{"formula": "H diffusion along the (11-24)[1-100] symmetric tilt grain boundary in hcp Ru", "xc": "RPBE", "remark": "the same calculation in r2SCAN missed its lab check", "solute segregation energy from the preferred site in bulk ruthenium (negative for binding) [eV]": -0.35}